We ran PBE on Pt4InGa [No. 187] (remark: doubtful: it includes the strain energy of another functional's geometry) and found that its formation energy per atom is -0.33 eV per atom.
When LiCrSSe [No. 8] is calculated with PBEsol, the formation energy per atom is -0.92 eV per atom.
We ran SCAN on Li2SrGa2 [No. 139] (remark: doubtful: it includes the strain energy of another functional's geometry) and found that its formation energy per atom is -0.33 eV per atom.
In experiments on GeSe (Pnma), the formation enthalpy is -50.3 kJ/mol (298.15 K). We ran MACE-MPA-0 (machine-learned potential) on rock salt GeSe [No. 225] (remark: doubtful: it includes the strain energy of another functional's geometry) and found that its formation energy per atom is -0.22 eV per atom.
We ran PBE on RbKMg2F6 [No. 225] and found that its formation energy per atom is -3.26 eV per atom.
We ran PBE+D3 on Mg5ZnS6 [No. 123] and found that its formation energy per atom is -1.52 eV per atom.
We ran LDA on ReLi2Cl6 [No. 148] (remark: not the ground state; doubtful: it includes the strain energy of another functional's geometry) and found that its formation energy per atom is -1.28 eV per atom.
When InGa2As3 [No. 156] is calculated with PBEsol, the formation energy per atom is -0.25 eV per atom.
When AsGa3N4 [P3m1] is calculated with PBEsol, the formation energy per atom is -0.13 eV per atom.
We ran TPSS on WNbS2Se2 [P3m1] (remark: doubtful: it includes the strain energy of another functional's geometry) and found that its formation energy per atom is -0.79 eV per atom.
We ran MS2 on B2 TaRu [Pm-3m] and found that its formation energy per atom is -0.28 eV per atom.
We ran PET-MAD-S 1.6+D3(BJ) (machine-learned potential) on YSc2InN4 [R-3m] and found that its formation energy per atom is -1.64 eV per atom.
When HfWCSi [No. 160] is calculated with r2SCAN (remark: doubtful: it includes the strain energy of another functional's geometry), the formation energy per atom is -0.31 eV per atom.
When CaAl2PbO6 [No. 123] is calculated with MACE-MPA-0 (machine-learned potential), the formation energy per atom is -2.36 eV per atom.
We ran PET-OMat-S (machine-learned potential) on InAlPSb [No. 156] and found that its formation energy per atom is -0.15 eV per atom.
We ran PBE on AgO2 [No. 227] and found that its formation energy per atom is 0.43 eV per atom.
We ran PBE on CuFeSe2 [No. 156] and found that its formation energy per atom is -0.10 eV per atom.
When Pb2SnS2Te [Imm2] is calculated with PBEsol, the formation energy per atom is -0.41 eV per atom.
We ran PBEsol on Pb2InSbO6 [P4/mmm] and found that its formation energy per atom is -1.26 eV per atom.
We ran PBE on HfZrCN [P4/mmm] and found that its formation energy per atom is -1.51 eV per atom.
When WOsP4 [No. 8] is calculated with r2SCAN (remark: doubtful: it includes the strain energy of another functional's geometry), the formation energy per atom is -0.25 eV per atom.
We ran rSCAN on Li2GeS3 [No. 36] and found that its formation energy per atom is -1.05 eV per atom.
When Cd2SeTe [No. 129] (initialized in the P4/nmm phase) is calculated with TPSS (remark: doubtful: it includes the strain energy of another functional's geometry), the formation energy per atom is -0.37 eV per atom.
We ran PBE+D3(BJ) on MgCd3Zn3Se7 [No. 160] and found that its formation energy per atom is -0.66 eV per atom.
When Pb2SnSeTe2 [P-3m1] is calculated with PBE, the formation energy per atom is -0.42 eV per atom.
We ran LDA on Mg5S4Se [No. 160] and found that its formation energy per atom is -1.47 eV per atom.
We ran r2SCAN on HfSnO4 [No. 30] (remark: doubtful: it includes the strain energy of another functional's geometry) and found that its formation energy per atom is -2.88 eV per atom.
We ran SevenNet-l3i5 (machine-learned potential) on GeSiO4 [R-3m] and found that its formation energy per atom is -2.14 eV per atom.
We ran PET-MAD-S 1.6 (machine-learned potential) on SnGe7Pb4 [No. 8] and found that its formation energy per atom is 0.21 eV per atom.
Measurements on ZrSi (FeB type, Pnma) find a formation enthalpy of -37 kcal/mol (298 K). When ZrSi [P63/mmc] is calculated with PBEsol, the formation energy per atom is -0.24 eV per atom.
In experiments on CuInTe2 (I-42d), the formation enthalpy is -107.1 kJ/mol. When CuInTe2 [No. 12] is calculated with PET-MAD-S 1.6 (machine-learned potential), the formation energy per atom is -0.18 eV per atom.
We ran BLYP on La2In2N3F3 [Pm] (remark: doubtful: it includes the strain energy of another functional's geometry) and found that its formation energy per atom is -1.67 eV per atom.